When CdZnO2 (space group P3m1) (-1% uniaxial strain along [0001]) is calculated with SevenNet-l3i5 (machine-learned potential), the average volume per atom is 15 Å^3/atom.
We ran DFT-PBE on Pb2ZrHfO6 (space group P4/mmm) (at 9 GPa) (remark: doubtful) and found that its conduction-band effective mass is 0.27 m_e.
When hexagonal ordered Na0.5Li0.5Ba3N (space group P-6m2, hexagonal) ((0001)-plane biaxial strain: +3%, cell clamped out of plane) is calculated with DFT-PBEsol, the mean distance to the closest neighbouring atom is 3.025 Å, the minimum distance from Na to its nearest neighbors is 4.266 Å and the distance from Na to its farthest first-shell neighbor is 4.426 Å.
We ran vdW-DF-cx on a two-dimensional (2D) nanosheet of yttrium(III) selenide and found that its ionization potential (IP) is 6.8 eV.
When monoclinic Tl2Y2S3O (space group Pm, monoclinic) (cell parameters taken from K2Y2S3O) is calculated with PBE0@PBE, the theoretical lowest direct bandgap is 3.329 eV.
We ran CHGNet 0.3.0 (machine-learned potential) on tetragonal KScSn2O6 (space group P4/mmm, tetragonal) and found that its C44 is 3.61 GPa and its Poisson's ratio (Voigt–Reuss–Hill average) is 0.403.
When orthorhombic FeCoPtNi (space group Pmmm, orthorhombic) (ε_[010] = -2%, uniaxial) is calculated with DFT-PBEsol, the a-axis lattice constant is 3.617 Å, the lattice constant b is 3.534 Å, the c lattice constant is 3.710 Å, the ρ is 12.90 g cm⁻³, the mean distance to the closest neighbouring atom is 2.528 Å and the minimum distance from Co to its nearest neighbors is 2.528 Å.
We ran DFT-PBE on orthorhombic KLaPt2Sb2 (space group Pmm2, orthorhombic) and found that its DOS within ~0.2 eV of E_F is 0.558 states/eV per atom.